First-principles data

Ge$_2$HfPd$_2$Zr (No. 31) / HSE06 (remark: doubtful: it includes the strain energy of another functional's geometry) / enthalpy of mixing ΔH$_{mix}$ from the Pnma end members ZrPdGe and HfPdGe -1.549 meV/atom